compound & symmetry & method & bulk modulus B$_0$ [GPa] & experiment \\
\hline
α-GeTe & R3m & r²SCAN+rVV10, Reuss's bound, as under hydrostatic pressure & 34 & bulk modulus 49.9 GPa \\